| formula | symmetry | case | method | result |
|---|---|---|---|---|
| In2Pu | Fd-3m | - | rMS-RPBEl | formation energy -0.28 eV atom⁻¹ |
| RuLi4O4 | I4/m | - | hybrid DFT (HSE06) | formation energy -1.61 eV atom⁻¹ |
| BaCuZn3 | Pm-3m | on the lattice of BaPtZn3 | DFT (r2SCAN) | B_0 37 GPa |
| ordered Mg1.5Zn0.5Cu | Cmmm | - | DFT (PBEsol) | formation energy -0.07 eV atom⁻¹ |